C7H8BNO2 (space group P2_12_12_1); r2SCAN+rVV10; oxygen 2p occupation number per atom 4.7; occupied O 2p band center relative to the valence band maximum -2.77 eV; nitrogen 2p occupation number per atom 3.4; occupied N 2p band center relative to the valence band maximum -5.49 eV